Simulation summary

Task: estimate the GFN1-xTB (tight binding) result for trigonal Ga3P2As (space group P3m1) ([0001] axis strained uniaxially by +1.5%).
Answer: lowest Γ-point phonon frequency excluding acoustic modes (imaginary reported as negative) 54.74 cm-1

Task: estimate the DFT-PBEsol result for orthorhombic Fe4Se3Te (space group Pmm2) (-1% (001) biaxial strain).
Answer: total DOS at the Fermi energy 0.950 states/eV per atom, maximum atom-resolved spin moment 1.766 μ_B, strain energy 1.642 meV per atom and avg. in-plane stress (+ = tension) -1.819 GPa

Task: estimate the MACE-MPA-0 (machine-learned potential) result for monoclinic SbGa2Al3N6 (space group Cm).
Answer: Voigt–Reuss–Hill shear modulus 73.85 GPa and Young's modulus (Voigt–Reuss–Hill average) 189.1 GPa

Task: estimate the PBE+D3(BJ) result for hexagonal TiSSe (space group P-6m2).
Answer: atomic volume 20 Å³/atom